formula; symmetry; system; theory; remark; result
ZrO₂ (zirconia); #62; -; DFT-PBEsol; -; largest O–ligand distance in the first coordination shell 2.127 Å
C₁₂H₈O₄S₄; #20; -1.2% (001) biaxial strain; r2SCAN+D3(BJ); -; "largest O–ligand distance in the first coordination shell 1.449 Å; ε_zz (z normal to the (001) plane) 0.661 %"
y-yttrium disilicate; -; +1% (010) biaxial strain; DFT (r2SCAN); -; "largest O–ligand distance in the first coordination shell 1.684 Å; ε_zz (z normal to the (010) plane) -0.811 %"
CuO (cupric oxide); #64; ε_[100] = +0.5%, uniaxial; DFT (r2SCAN); -; "largest O–ligand distance in the first coordination shell 1.965 Å; average transverse strain -0.267 %"
C₆N₆O₃; #4; +2.25% (001) biaxial strain; r2SCAN+D3(BJ); -; largest O–ligand distance in the first coordination shell 1.383 Å
C₉H₁₁ClN₂O; #2; at 2 GPa; HSE06+D3; -; "largest O–ligand distance in the first coordination shell 0.980 Å; ΔV/V -11.08 %"
TiCr₂NbO₈; #21; at 1.5 GPa; DFT (r2SCAN); -; "largest O–ligand distance in the first coordination shell 2.003 Å; ΔV/V -0.777 %"
N-niobium pentoxide; #12; +2% equibiaxial strain in (001), other strain components zero; hybrid DFT (HSE06); doubtful: the result may have an error that comes from the set-up or the analysis; largest O–ligand distance in the first coordination shell 2.040 Å
Sr₂TeSeV₄O₁₆; #12; ε_[100] = +1.5%, uniaxial; DFT (r2SCAN); -; "largest O–ligand distance in the first coordination shell 1.764 Å; average transverse strain -0.170 %"
C₁₇H₁₅NO₄; #1; at 6 GPa; HSE06+D3; -; "largest O–ligand distance in the first coordination shell 1.230 Å; ΔV/V -19.92 %"
C₁₀HgMn₂O₁₀; #2; at 3 GPa; r2SCAN+rVV10; -; "largest O–ligand distance in the first coordination shell 1.148 Å; ΔV/V -12.25 %"
SO₂ (sulfur dioxide); #41; -; HSE06+D3; -; largest O–ligand distance in the first coordination shell 1.423 Å
SnZrO₃; #38; -0.5% (010) biaxial strain; hybrid DFT (HSE06); -; "largest O–ligand distance in the first coordination shell 2.263 Å; ε_zz (z normal to the (010) plane) 0.397 %"
SrTi₃O₇; #11; ε_[100] = +2%, uniaxial; DFT (r2SCAN); -; "largest O–ligand distance in the first coordination shell 2.417 Å; average transverse strain -0.534 %"
gamma-selenium dioxide; -; -1% (001) biaxial strain; r2SCAN+D3(BJ); -; "largest O–ligand distance in the first coordination shell 1.808 Å; ε_zz (z normal to the (001) plane) 1.245 %"
ramsdellite-type titanium dioxide; -; +2% (100) biaxial strain; hybrid DFT (HSE06); -; "largest O–ligand distance in the first coordination shell 2.042 Å; ε_zz (z normal to the (100) plane) -1.528 %"